First-principles data

crystal, system, theory, remark, "transition-state energy relative to that on the clean surface, both referenced to the gas phase [eV]"
the reaction Rh(EtCp)(chd)* → Rh(chd)* + (EtCp)* on Rh(211) precovered with 1.1 (EtCp) per nm², "1.78 nm² cell, chd: 1,3-cyclohexadiene", optB88-vdW//rev-vdW-DF2, the same calculation in rev-vdW-DF2 missed its lab check on clean surfaces' barriers; DFT didn't follow the whole path; the clean surface's value is doubtful, 0.34
CH3CH(CH3)OH(ads) → CH3CH(CH3)O(ads) + H(ads) on MeCp-covered Ru(0001) (1.9 MeCp/nm²), surface cell area 1.59 nm², RPBE//rev-vdW-DF2, the clean surface's cell may differ in width, 0.09